When the band of the rock of CH2 bonded to C and Ru (mixed with the bend of CH bonded to two C, Pt and Ru; twist of CH2 bonded to C and Ru; the higher in wavenumber of 2 such; one mode per cell) at the reacting site after the step Pt(MeCp)Me3 → C9H15Pt* + H* (Pt(MeCp)Me3 dissociates at a C-H bond of the ring's methyl) on bare Ru(0001) (1.0 nm² cell) is calculated with GGA-PBEsol (remark: such values missed their lab check in r2SCAN+rVV10; the product may have lower forms), the harmonic frequency is 649 cm^-1.